First-principles data

Compound  Symmetry  System  Functional  Remark  Result
silanol-terminated SiO2 (α-cristobalite, (101) face) with 4.9 single ≡Si–OH sites per nm²  -  C atom (in C6H17HfN2O; bonded to 3 H and C; one of 2 alike) of the adsorbed product of the step O-Hf(NEtMe)3* + H2O → O-Hf(NEtMe)2(OH)* + HNEtMe (earlier: Hf(NEtMe)4 binds at O-H and loses NEtMe as HNEtMe), coverage 0.61 per nm²  r2SCAN+rVV10  the product may have lower forms  d_C-H 1.09 Å; d_C-C 1.53 Å; height along the surface normal, measured from the adsorbate-free slab's topmost heavy atom 1.7 Å
isolated system of one neutral molybdenum atom and one neutral tungsten atom  -  lowest electronic state found, relative to the separate atoms  scalar-relativistic PBE0  not checked against measurements; lacks spin-orbit coupling, which matters here  pair potential V(r) at r = 1.1 Å 127.1 eV; pair potential V(r) at r = 1.2 Å 74.40 eV; pair potential V(r) at r = 1.3 Å 42.21 eV; pair potential V(r) at r = 1.4 Å 22.52 eV; pair potential V(r) at r = 1.5 Å 10.69 eV; pair potential V(r) at r = 1.6 Å 3.818 eV
the gas-phase dissociation SiOFBr → SiOBr + F  -  -  PBE0-D3(BJ)//ωB97X-D3(BJ)  not checked against measurements  bond dissociation energy (BDE) at 0 K 5.84 eV
alpha-Al2O3  R-3c  C on Al's site, neutral, 1 unpaired electron, C relaxed off the site, 1e20 defects/cm³  PBEsol (partly with r2SCAN force constants) + T-matrix and Boltzmann transport  the same calculation in r2SCAN missed its lab check; leaves out scattering by the defect's spin or reorientation  mean inverse phonon lifetime at 2 THz from defect-induced force-constant changes alone 0.54 ns⁻¹; mean inverse phonon lifetime at 3 THz from defect-induced force-constant changes alone 2.9 ns⁻¹; mean inverse phonon lifetime at 4 THz from defect-induced force-constant changes alone 11 ns⁻¹; mean inverse phonon lifetime at 6 THz from defect-induced force-constant changes alone 110 ns⁻¹; mean inverse phonon lifetime at 8 THz from defect-induced force-constant changes alone 140 ns⁻¹; mean inverse phonon lifetime at 12 THz from defect-induced force-constant changes alone 170 ns⁻¹
an O vacancy near the interface of amorphous Al2O3 on amorphous InGaZn4O7  -  6.4 Å into the amorphous InGaZn4O7 from interface 1, total charge 0, reaction: the O vacancy + H2 → 2 H on its cations  r2SCAN + transition-state theory with a kT/h prefactor  one path at one site in one model; not checked against measurements  order of magnitude, log10(k/s⁻¹), of the forward rate with zero-point vibrational energy correction at 125 °C 2.4; order of magnitude, log10(k/s⁻¹), of the forward rate with zero-point vibrational energy correction at 400 °C 6.9; log10 of the backward rate constant in s⁻¹, including ZPE correction, at 125 °C -1.4; log10 of the backward rate constant in s⁻¹, including ZPE correction, at 400 °C 4.7
(0001) face of ruthenium with atomic oxygen adsorbed in one of every four hcp hollows (2×2 periodicity)  -  reaction aniline → C6H6N* + H* (by C-H scission, on the surface's metal atoms), 1.01 nm² cell, gas at 10 Pa  transition-state theory on r2SCAN+rVV10  this method missed its lab check on sticking probabilities; assumes that the H is carried off  log10 of the site-normalised net rate (s⁻¹) at 150 °C, parallel reactions not considered 1.7; log10 of the site-normalised net rate (s⁻¹) at 250 °C, parallel reactions not considered 3.7; log10 of the site-normalised net rate (s⁻¹) at 350 °C, parallel reactions not considered 4.2; log10 of the site-normalised net rate (s⁻¹) at 450 °C, parallel reactions not considered 3.9
*Al(CH3)2BrCl + *TaBr4 → *Ta(CH3)Br4 + *Al(CH3)BrCl on Al-terminated Al3Ta(110)  -  -  harmonic transition-state theory on RPBE//rev-vdW-DF2  only an estimate, as no saddle converged  200 °C forward rate constant per site at unit coverages, log10(k/s⁻¹) -13.8; 300 °C forward rate constant per site at unit coverages, log10(k/s⁻¹) -9.3; 400 °C forward rate constant per site at unit coverages, log10(k/s⁻¹) -6.1; log10(k_rev/s⁻¹) at 300 °C, per site at unit coverages -2.5
the aqueous cleavage of the Sn-O bond of Sn(OH)3-OZn(OH)(H2O)2 (a cluster model of an oxide of In, Ga, Zn or Sn, such as IGZO or ITO) by OH⁻  -  3 further explicit waters, etchant at 1 mol/L, hydrolysis  ωB97M-V/SMD//B3LYP-D4  this method missed its lab check; the change with temperature is unreliable; the metal has fewer neighbors than in many solids, so may react far more easily than its film; the metal may hold too few waters; ωB97M-V's barriers on metals are below measured ones; forms with a further bridge, which can be much lower, were left out  Gibbs free energy barrier at 80 °C (largest rise from the reactants or any preceding minimum) 55.5 kJ/mol; log10 k (Eyring, per bond, k in s⁻¹, 80 °C, 1 M etchant) 4.7
the gas-phase dissociative ionization e⁻ + 1-C4F8 → CF2CFCF2CF2 + F⁺ + 2 e⁻  -  parent molecule: octafluoro-1-butene  ωB97M-V//ωB97X-D3(BJ)  -  minimum energy thermochemically required for the reaction at 0 K 22.81 eV
monoclinic HfO2  P21/c  La on Hf's site next to a vacancy of O, on the O site with 3 Hf neighbours at a mean 2.08 Å, net spin 0 μB at charge +1 and 1 μB at charge 0  DD-r2SCAN  the host also self-traps holes; such values missed their lab check  photon energy of vertical emission on hole capture at charge 0, if radiative 3.10 eV; E_opt (vertical), hole photoionization to the valence band from charge +1 5.69 eV
a-InGaZnO (In:Ga:Zn = 1:3:2)  -  Zn atom (bonded to 4 O; 2.50 Å from the defect) at interstitial H (charge +1; as a hydroxyl; nearest metals Zn at 2.4 Å, Zn at 2.5 Å, In at 2.6 Å, Zn at 2.7 Å and Zn at 3.0 Å)  r²SCAN  not checked against measurements; a learned potential made the glass; without the cell's charged background, about 0.2 eV higher per unit of positive charge; with the core hole its sign may differ  initial-state zinc 1s core-electron binding energy minus its mean value in the film without defects -0.07 eV; initial-state Zn 1s core-level binding energy shift relative to the same atom in the defect-free structure 0.12 eV
ZrRhGa  P-62m, #189  r2SCAN structure  PBEsol  -  Fermi velocity averaged over the Fermi surface 3.68 ×10⁵ m/s